First-principles data

1. the reaction CH3C* + O* → CH2C* + OH* on Ru(10-11): optB88-vdW//rev-vdW-DF2 (remark: not checked against measurements) ΔE of reaction with adsorbates at infinite separation 0.68 eV
2. the reaction Ti(HI)N* → TiN* + HI* on N/Ti-terminated TiN(100): RPBE//rev-vdW-DF2 (remark: this method puts whole depositions too far uphill) ΔE of reaction with adsorbates at infinite separation 0.50 eV